First-principles data

Q: What does r²SCAN give for the bound P–vacancy pair, with the vacancy on the Al site, in Al3Sc (Pm-3m) (P next to 4 Sc and 8 Al)?
A: The shortest P-Sc interatomic distance is 2.77 Å, the shortest P-Al interatomic distance is 2.94 Å and the P offset from the closest perfect-lattice Al position (a vacancy) is 0.00 Å.